DFT results

Compound, Symmetry, Case, Theory, Remark, Electron band mass [m_e], experiment
chalcopyrite silver gallium sulfide, "I-42d, tetragonal", "+1.6% biaxial strain in the (110) plane, other dimensions held", r²SCAN, -, 0.17, -
triclinic C20H14N2, "P-1, triclinic", -, vdW-DF2, -, 3.57, -
MgZnZr2P4O16, C2/m, -, GGA-PBEsol, -, 1.61, -
C10F8, P21/c, +0.8% uniaxial strain along [010], rev-vdW-DF2, doubtful, 6.79, -
rhombohedral LaFI2, "R3m, rhombohedral", -, SCAN+rVV10, -, 1.23, -
orthorhombic Cd2Mg3S3Se2, "Imm2, orthorhombic", "+1.6% biaxial strain in the (010) plane, other dimensions held", BEEF-vdW, -, 0.20, -
triclinic C18H24N2O4, "P-1, triclinic", at 2 GPa, AK13, doubtful, 3.54, -
rhombohedral Hg2Be3SSe4, "R3m, rhombohedral", -, r²SCAN, -, 0.12, -
LiSb3O4F2, Amm2, -, r2SCAN+D4, doubtful, 0.67, -
hexagonal indium monosulfide (InS), "P63/mmc, hexagonal", at 4 GPa, GLLB-SC, -, 0.18, "InS (orthorhombic, Pnnm) at ambient pressure: electron mass 0.4 m_e"
trigonal CsGeO6Cl, "P312, trigonal", "+1.6% uniaxial strain along [11-20], other dimensions held", mBEEF, -, 0.73, -
C4H6N4O3Se2, P-1, on the lattice of C4H6N4O3S2, r2SCAN+D3(BJ), -, 2.21, -
monoclinic LaAlSiO5, "C2/c, monoclinic", -, r²SCAN, doubtful, 7.74, -
monoclinic Zn2LuSbO6, "C2/m, monoclinic", -, AM05, -, 0.24, -
M-niobium pentoxide, -, -, HSE, -, 0.51, Nb2O5 (phase not stated): electron mass 3 m_e (density-of-states)
rhombohedral Rb3K2AuSb2, "R-3m, rhombohedral", -, HSE, -, 0.20, -